Simulation summary

Formula	Symmetry	System	Method	Result
S4Se2Sn2Zr	No. 12	under biaxial strain of +3% in the (001) plane	HSE06+D3	longest S bond length in the first coordination shell 2.622 Å; strain perpendicular to the (001) plane -2.029 %
Hf5S3Zr	No. 146	-	DFT (PBEsol)	bulk modulus B 142 GPa